r2SCAN predicts that an In atom (bonded to 5 O; to 6 O without the defect; 2.22 Å from the defect) at an O vacancy (charge 0; the missing O was bonded to 3 In and 1 Ga; nearest metals Ga at 1.4 Å, In at 1.9 Å, In at 2.2 Å, In at 2.6 Å and Ga at 3.4 Å) in amorphous-phase InGaZnO4 (remark: such values missed their lab check, which had only other elements; a learned potential made the glass) has a C_Q(¹¹⁵In) of -77 MHz and an electric-field-gradient (EFG) asymmetry η of 0.70.